First-principles data

r2SCAN meta-GGA gives L12 Ir3Nb a second-order elastic constant C44 of 263.6 GPa, a Poisson's ratio (Hill) of 0.234, a longitudinal acoustic velocity (polycrystalline average) of 5.798 km s⁻¹, a transverse sound velocity vt of the polycrystalline aggregate of 3.416 km s⁻¹ and a Debye characteristic temperature from elastic data of 458.8 K.
r2SCAN meta-GGA gives C40 TiSi2 (P6222) (+1% biaxial strain in the (10-10) plane) a D(E) averaged from about 0.2 eV below to about 0.2 eV above EF of 0.374 states/eV per atom, an E_strain of 3.387 meV/atom and a mean in-plane stress (negative in compression) of 3.886 GPa.